Ge_Ga in a sheet of GaBNP (site fraction 1/8) was studied in r²SCAN, where its work function equals 3.44 eV.

Vac_In⁰ (site 4 of 5) in GaIn5P3As3 in Pm (24-atom supercell, elemental reference states) was studied in vdW-DF-cx (remark: doubtful: it includes the strain energy of another functional's geometry), where its defect formation energy equals 3.56 eV.

Within MACE-MPA-0 (machine-learned potential), AlAgSiTe3Se in P1 is found to have a transverse speed of sound in a polycrystal of 1.775 km/s and an elastic Debye temperature of 188.7 K.

Within LDA, an isolated sheet of Mg2VI6 (magnesium vanadium iodide) in C2/m (1L nanosheet) is found to have a largest spin moment on one atom of 2.544 μB.

Within MACE-MPA-0 (machine-learned potential), Zn_Hg⁰ (next to 3 Se and 1 Te) in ZnHgSeTe in R3m (32-atom supercell, elemental reference states) is found to have a defect formation energy of -0.77 eV.

Within LDA, an isolated sheet of HgTeCl in P-1 (1L nanosheet) is found to have an electron affinity of 4.34 eV.

Within HSE06, Si_Hg in cinnabar (HgS) (site fraction 1/12) is found to have a theoretical gap between filled and empty levels of 0.715 eV.

A sheet of HfTiV2Se8 in C2/m (1 layer) was studied in rVV10, where its work function equals 5.51 eV.

Cu substituting for Cr (12-fold site) in Cr in Pm-3n (1 in 32) was studied in r²SCAN, where its lattice constant a equals 4.507 Å, its mean distance from the doped site to its 12 nearest neighbours equals 2.531 Å and its change in volume per atom equals -0.116 %.

Vac_Y⁰ (site 1 of 2) in intermetallic LaY4Al5 in P4/mmm (40-atom supercell, elemental reference states) was studied in PBEsol, where its defect formation energy equals 1.71 eV.

Within PBEsol, the (1 0 0) surface plane of TiAl3N4 (titanium aluminum nitride) in I4/mmm (8.2 Å slab) is found to have a theoretical band gap of 0.00 eV.

Within WC, I substituting for Se in kesterite Cu2ZnSnSe4 in I-4 (1 in 20) is found to have a theoretical gap between filled and empty levels of 0.000 eV.

A (001) slab of Sc2NiAl4Si2 (scandium nickel aluminum silicide) (about 9 Å thick, orientation given in the ordered crystal's axes, with hafnium in place of the outermost scandium) was studied in PBEsol, where its density of states within about 0.2 eV of the Fermi level equals 0.474 states/eV per atom.

Sn_In in intermetallic TiAgZnIn in P4mm (site fraction 1/8) was studied in r²SCAN, where its lattice constant a equals 2.997 Å, its lattice constant c equals 7.736 Å, its mean distance from the doped site to its 12 nearest neighbours equals 3.017 Å and its change in volume per atom equals 0.221 %.

Within HSE06, the (100) surface of TaRuCu2 in I4/mmm (3.6 Å film) is found to have a theoretical band gap of 0.00 eV.

The (110) surface of CaCoTeO5 in C2/c (10.1 Å film) was studied in PBEsol, where its surface energy equals 0.71 J/m2.